Simulation summary

DFT (r2SCAN) gives Sc3Ag2In in P4/mmm an average Bader volume of Sc of 12.5 Å³, an average Bader volume of Ag of 28.0 Å³ and an average Bader volume of In of 31.1 Å³.
DFT (r2SCAN) predicts that TiCo4Ga5 in P4/mmm, no. 123 has a K_0 of 164 GPa.
DFT (r2SCAN) gives LaAg2In3 in Immm, no. 71 a width of the hyperbolic region of 0.00 eV and a mean ε2 over 800–2500 nm (interband only, no Drude term) of 53.
DFT (r2SCAN) predicts that VSnSb in Fmmm, no. 69 has a mean net atomic charge of V from Bader analysis of 0.73 e, a mean net atomic charge of Sn from Bader analysis of -0.23 e and a mean net atomic charge of Sb from Bader analysis of -0.49 e.
DFT (r2SCAN) gives CaCuGa in C2/m an unscreened intraband plasma energy of 4.28 eV, a lowest principal unscreened plasma frequency of 3.51 eV, a lowest volume plasmon energy E_p of 12.60 eV, a −ε′/ε″ (633 nm) of 0.27, a solar-weighted absorptance of an optically thick sample of 37 % and a fraction of daylight transmitted by a 10-nm-thick film of 27 %.
DFT (r2SCAN) predicts that the 119Sn Mössbauer spectrum of Ca3Au3Sn in C2/m, no. 12 has a tin isomer shift referenced to SnO2 or CaSnO3 of 1.95 mm/s, a Sn quadrupole splitting of -0.94 mm/s, an EFG tensor eigenvalue V_zz for Sn of 11.3 ×10²¹ V/m² and a Sn quadrupolar asymmetry parameter η_Q of 0.12.
DFT (r2SCAN) predicts that Sr3BiO3Cl3 in Pnma has a calculated smallest direct gap of 4.49 eV and a calculated SOC-corrected band gap of 4.31 eV.
r2SCAN shifted to the HSE06 gap gives BaCu2S2 in Pnma, no. 62 a calculated absorption edge offset above E_g of 0.12 eV, a direct optical absorption onset E_onset at 10 μm⁻¹ of 2.91 eV, an optical absorption coefficient for vertical transitions at a wavelength of 589 nm of 0.39 per μm and a η_max of an ideal 0.5 μm thick solar cell (direct transitions only) of 18.3 %.